{"compound": "cyclo[C(CHCH)CHCHCHCHCH]* → cyclo[C(CHCH)CCHCHCHCH]* + H* on Ru(10-15)", "method": "r2SCAN+rVV10//rev-vdW-DF2", "remark": "the same calculation in rev-vdW-DF2 missed its lab check", "forward activation barrier from the adsorbed reactant [eV]": 0.72}
{"compound": "dissociation of adsorbed PO into adsorbed O and P on Mo(321)", "method": "rev-vdW-DF2", "remark": "this method missed its lab check", "forward activation barrier from the adsorbed reactant [eV]": 0.01}